Computed values

[transition-state theory on optB88-vdW//r²SCAN+rVV10] methylated amorphous SiO2 (a model of SiOCH), with 2.8 Si-CH3 and 1.4 OH per nm², carrying the product of O-H* + Ru(EtCp)2 → O-Ru(EtCp)* + EtCpH, reaction Ru(EtCp)* + H2 → RuH* + EtCpH, 1.45 nm² cell, gas at 10 Pa (remark: not checked against measurements; a lower path may exist; a spin crossing wasn't calculated; one patch of a glass that a learned potential made; the precursor's own reaction is doubtful; the slab may have a lower form): Arrhenius parameter E_a for the rate constant from the adsorbed state at 250 °C = 1.72 eV, log10 of the forward rate constant from the adsorbed state (s⁻¹) at 250 °C = -3.2, log10(forward TOF / s⁻¹) at 250 °C, without the back reaction = -10.6